Computed values

r²SCAN+rVV10 run on PtTe (R-3m) finished: lattice constant a = 3.964 Å, lattice constant c = 20.212 Å; vs expt.: a = 3.963, c = 19.983 Å (ZrCl type, monoclinic structure described in idealised rhombohedral symmetry, hexagonal axes)
optB86b-vdW run on rutile iron difluoride finished: lattice constant a = 4.663 Å, lattice constant c = 3.342 Å; vs expt.: a = 4.7 Å (tP6)